DFT results

Compound  Space group  Case  Method  Remark  Result  experiment
elemental silver  #225  freestanding 1.23-nm-thick (100)-oriented thin film, 6 atomic layers, 300 K, current along [001]  RPBE on rescaled r2SCAN geometries  not checked against measurements  ballistic conductance per width 12.5 G₀/nm; ballistic conductance per cross-sectional area 0.764 ×10¹⁵ S/m²; ratio to the bulk's ballistic conductance per area 0.929; ratio to the bulk's conductivity (at the same constant relaxation time) 0.890  -
amorphous InGaZnO<sub>4</sub>  -  O atom (bonded to 1 In, 1 Ga and 2 Zn; 3.05 Å from the defect) at interstitial H (charge -1; as H on metal; nearest metals Zn at 1.6 Å, In at 1.9 Å, Zn at 2.6 Å, Ga at 3.0 Å and In at 3.3 Å)  r2SCAN  such values missed their lab check; a learned potential made the glass; usually not the lowest form at this charge  quadrupole coupling C_Q of ¹⁷O -1.25 MHz; field-gradient asymmetry η 0.68  -
a-Al<sub>2</sub>O<sub>3</sub> with a surface OH coverage of 7.2 per nm²  -  reaction C6H4N3* + H* → benzotriazole at a full inhibitor layer of benzotriazole (bound by benzotriazole + OH* → C6H4N3* + H2O; 3.6 per nm²), 1.11 nm² cell  ωB97M-V//r2SCAN+rVV10  r2SCAN+rVV10 missed its lab check on layers' densities and losses; one patch of a glass that a learned potential made; other bonds change too; the slab has a lower form  activation barrier 0.16 eV; largest barrier from a minimum on the path itself 0.21 eV; reaction energy (to the adsorbed products) -0.21 eV; reaction energy (to the separated products) 1.57 eV; desorption energy of the gaseous product 1.78 eV  -
bare Ru(0001)  -  N atom (bonded to 2 C and Al, and to Ru of the surface; one of 3 alike) of intact adsorbed Al(NMe2)3, coverage 0.99 per nm²  PBEsol ΔSCF on r2SCAN+rVV10 geometries  not checked against measurements  core-level N 1s binding-energy shift (relative to N bonded to 2 C and Al in gaseous Al(NMe2)3, after adding the adsorbate-free surface's work function) 0.42 eV  -
formation of RuO<sub>2</sub>(SiH<sub>3</sub>O)(OH) from RuO<sub>4</sub> and SiH<sub>4</sub> via gas-phase addition  -  -  transition-state theory with Eckart tunneling on PBE0-D3(BJ)//ωB97X-D3(BJ)  not checked against measurements; may be far slower at low pressure  log10 of the rate constant in cm³ molecule⁻¹ s⁻¹ (100 °C, high-pressure limit) -15.4; log10 of the rate constant in cm³ molecule⁻¹ s⁻¹ (200 °C, high-pressure limit) -14.7; log10 of the rate constant in cm³ molecule⁻¹ s⁻¹ (300 °C, high-pressure limit) -14.3; log10 of the rate constant in cm³ molecule⁻¹ s⁻¹ (400 °C, high-pressure limit) -13.9  -
HF attack on the [B(OH)<sub>3</sub>-OH]⁻ ion in water with cleavage of its B-O bond  -  3 further explicit waters, etchant at 1 mol/L, dissociative path  PBE0-D3(BJ)/SMD//B3LYP-D4  this method missed its lab check  Gibbs energy barrier at 25 °C (largest rise from the reactants or any minimum reached first) 34.7 kJ/mol; log10 of the Eyring rate per bond in s⁻¹ (25 °C, 1 mol/L of etchant) 6.7  -
Zn<sub>0.67</sub>Mg<sub>0.33</sub>O (wurtzite), In content 8.33% of cation sites, compensating cation vacancies 4.17% of cation sites  -  stress-free, one quasi-random Zn26Mg16In4O48 cell  LDA  the same calculation in r2SCAN+rVV10 missed its lab check  optical permittivity perpendicular to c 4.06; optical permittivity along c 4.17  -
H-terminated Si(110) surface, one H atop each top Si atom, after Br substitution of 0.8 H nm⁻²  -  reaction H(surface) + 1/2 Br2(g) → Br(surface) + 1/2 H2(g), 1.25 nm² cell  rev-vdW-DF2//r2SCAN+rVV10  r2SCAN+rVV10 missed its lab check on metals  mean reaction energy (from zero up to this coverage) -1.33 eV  -
a-MgSiO<sub>3</sub>  -  reaction Si-O + HF → Si-F + H-O of one molecule with one Si-O bond, at one 1.61 Å bond picked as typical, with the attacked Si bonded to 4 O, and the leaving O to 2 Si and 1 Mg at angles of 126° and 130° to the bond  PBE0-D3(BJ) on r2SCAN+rVV10 geometries  a learned potential made the glass; the attacked bond doesn't fully break  theoretical gap of the cell at Γ (in the product) 6.59 eV  -
gas-phase reaction GaF3(AsH3) → GaF3 + AsH3  -  -  PBE0-D3(BJ)  -  Ga-As distance to the leaving ligand in the reactant 2.570 Å; total Wiberg-Mayer bond order to the leaving ligand 0.52; relaxed force constant of the bond that breaks 64 N/m; Bader charge on the leaving ligand in the reactant 0.22 e; electronic dissociation energy to unrelaxed fragments 111 kJ/mol  -
H-saturated Si<sub>0.5</sub>Ge<sub>0.5</sub>(100)-(2×1) with one H per dimerized surface atom  -  band of the antisymmetric C-H stretch of CH3 bonded to Si (6 modes per cell) at the reacting site after the step Si-H* + SiMe3(NMe2) → Si-SiMe3* + HNMe2, 1.2 nm² cell  rev-vdW-DF2  one random arrangement of the alloy; the product may have lower forms  harmonic wavenumber (intensity-weighted mean) 3006 cm-1  -
gas-phase reaction WF6 + Si(NH2)4 → W(NH2)F5 + SiF(NH2)3  -  second reactant: a molecular model of an amino group; surface modeled: silicon nitride  transition-state theory with Eckart tunneling on ωB97M-V//ωB97X-D3(BJ)  not checked against measurements; part of the path wasn't followed, so the barrier may be higher  log10 of the reaction probability per collision (100 °C, high-pressure limit) -10.4; log10 of the reaction probability per collision (200 °C, high-pressure limit) -9.5; log10 of the reaction probability per collision (300 °C, high-pressure limit) -8.9; log10 of the reaction probability per collision (400 °C, high-pressure limit) -8.5  -
Si<sub>3</sub>N<sub>4</sub>/Si(001) interface  -  N atom (bonded to 3 Si at 1.76 to 1.79 Å; 4.3 Å into the amorphous Si3N4 from the interface) in a stack  PBEsol ΔSCF on HSE06 geometries  atoms' shifts narrowly missed their lab check; one small model of the interface  core-level N 1s binding-energy shift (relative to the mean line inside the amorphous Si3N4) 0.35 eV; initial-state part of the N 1s shift (relative to the mean line inside the amorphous Si3N4) 0.42 eV; final-state (screening) part of the N 1s shift (relative to the mean line inside the amorphous Si3N4) -0.07 eV  -
the reaction CH3NH* → CH3* + NH* on Si-terminated MnP-type RhSi(011) (axes b < a < c)  -  -  rev-vdW-DF2  not checked against measurements  reaction energy (each species adsorbed separately) 0.50 eV  -
Mo  Im-3m  P on Mo's site at the 1/2⟨111⟩ edge dislocation, Burgers vector 1/2⟨111⟩, line along ⟨112⟩, glide plane (110), one defect per 7.7 Å of line  PBEsol  -  distance from P to its nearest atom (at the core) 2.38 Å; Löwdin charge of P (at the core) -0.11 e; distance of its best site from the core's centre 0.7 Å; excess Voronoi volume of its best site in the clean core -3.3 %  -
S atom elimination from CS<sub>2</sub> upon gas-phase electron capture to leave the CS⁻ anion  -  -  CCSD(T)//ωB97X-D3(BJ)  not checked against measurements  thermochemical threshold energy at 0 K 4.41 eV  -
4H-silicon carbide  #186  Ga<sub>Si</sub>, 4H polytype, hexagonal (h) Si site, charge -1, no free-carrier scattering, 1e20 defects/cm³, averaged over directions  HSE06 (partly with r2SCAN force constants) + T-matrix and Boltzmann transport  the same calculation in r2SCAN missed its lab check on dopants that give free carriers; the defect's scattering is probably a little low; from a small supercell, whose images affect the defect strongly  lattice thermal conductivity at 200 K 392 W/(m K); lattice thermal conductivity at 400 K 163 W/(m K); lattice thermal conductivity at 600 K 109 W/(m K)  -
gas-phase electron-impact dissociative ionization e + ZrOI<sub>2</sub> → ZrOI⁺ + I + 2e  -  -  PBE0-D3(BJ)//ωB97X-D3(BJ)  not checked against measurements; includes a large, rough spin-orbit shift  thermochemical threshold energy at 0 K 10.69 eV  -
hydrogenated a-Si containing 10 atomic percent hydrogen (represented by H<sub>12</sub>Si<sub>108</sub>)  -  reaction Si-Si + HF → Si-F + H-Si of one molecule with one Si-Si bond, at one 2.45 Å bond picked for a low transition state, with the attacked Si bonded to 4 Si, and the leaving Si to 4 Si at angles of 102°, 114° and 118° to the bond  PBE0-D3(BJ) on r2SCAN+rVV10 geometries  the same calculation in r2SCAN+rVV10 missed its lab check on reaction energies; a learned potential made the glass; some cells of the glass have a lower form  reaction energy (from the free gas and the empty glass, negative if favourable) -0.76 eV  -
a-TiO<sub>2</sub>  -  one H2 molecule, at one cell's lowest site, centred 2.57 Å from the nearest atom of the undisturbed glass, closest contact H to O 2.33 Å  r2SCAN+rVV10  not checked against measurements; a learned potential made the glass  solution energy (from the free gas, negative if bound) -0.01 eV; zero-point correction to the solution energy 0.10 eV  -
initially bare β-Si<sub>3</sub>N<sub>4</sub>(10-10) surface after substitution of 3 Cl for each of 4.5 N atoms per nm²  -  reaction N(surface) + 3 HCl(g) → 3 Cl(surface) + NH3(g), 1.32 nm² cell  (RPA+rSE)@PBEsol//r2SCAN+rVV10  not checked against measurements; a rebuilt layer, which a real surface needn't reach  mean reaction energy (from zero up to this coverage) -3.84 eV  -
I atom elimination from SiFCl<sub>2</sub>I upon gas-phase electron capture to leave the SiFCl<sub>2</sub>⁻ anion  -  -  r2SCAN-D4//ωB97X-D3(BJ)  not checked against measurements  thermochemical threshold energy at 0 K 0.52 eV  -
the gas-phase dissociative electron attachment e⁻ + NH2Br → NH2 + Br⁻  -  -  B2GP-PLYP-D3(BJ)//ωB97X-D3(BJ)  not checked against measurements  thermochemical threshold energy at 0 K -1.20 eV  -
ZnTe  F-43m  As on Te's site  r2SCAN+rVV10 with HSE06 band edges + a hydrogenic model with r2SCAN's band mass  spin-orbit coupling matters here, and is left out; this method missed its lab check  transition level above valence band (0/-1) 0.07 eV; transition level below conduction band (0/-1) 2.25 eV  ZnTe (F-43m): defect level above the valence band = 79 meV (for As, acceptor)